Calculated properties

Within hybrid DFT (HSE06), monoclinic TiPt$_2$Zn$_2$(001) surface [C2/m] (13.3 Å film) (remark: doubtful: it includes the strain energy of another functional's geometry) is found to have a surface energy of 1.3 J/m².

Hf2ZnC [R-3m] was studied in r2SCAN+D3(BJ), where its volume equals 16 Å³ per atom.

orthorhombic PtSnS [Pca2$_1$] was studied in DFT-PBEsol (remark: doubtful), where its hole mass (harmonic mean over directions) equals 0.451 m_e.

The point defect Ni$_\text{Zn}$ (next to 7 Ag, 2 Au and 3 Zn) in monoclinic Au$_2$Ag$_5$Zn$_4$ [C2/m] (1 in 12) was studied in DFT (r2SCAN), where its density of states within about 0.4 eV of the Fermi level equals 0.281 states/eV per atom.

tetragonal VMo$_4$GeSi$_2$(101) surface [I4/mcm] (6.5 Å film) was studied in PBEsol+DMFT, where its largest lasting moment of a d shell in the paramagnet equals 0.353 μB, its largest instantaneous moment of a d shell equals 1.944 μB and its mass enhancement of the quasiparticles equals 1.178.

The (010) surface of InAlPSb [Cc] (8.5 Å film) was studied in TASK, where its electron affinity equals 3.4 eV.

Within r2SCAN+D3(BJ), trigonal YInSe$_3$ [P3m1] is found to have a volume of 29 Å³ per atom.

tetragonal K$_5$HBr$_4$(110) surface [I4/mmm] (13.0 Å film) was studied in hybrid DFT (HSE06), where its electron affinity equals 1.0 eV.

Within TM, cubic Ni$_4$SnSiO$_8$ [F$\bar{4}$3m] is found to have a largest spin moment on one atom of 1.621 μB and an energy of mixing from Ni2SiO4 and Ni2SnO4 in the Fd-3m structure of -170.1 meV/atom.

The (010) surface of Pb5S2SeTe2 [C2/m] (8.7 Å film) was studied in HISS, where its calculated band gap equals 1.8 eV.

tetragonal Ga$_4$SnSb$_2$Te [I$\bar{4}$2m] was studied in DFT (r2SCAN), where its calculated widest gap near the Fermi level equals 0.339 eV and its calculated gap between filled and empty levels equals 0.339 eV.

Within hybrid DFT (HSE06), the (001) surface of LaTaO4 [I41/a] (11.5 Å film) is found to have a surface energy of 0.7 J/m².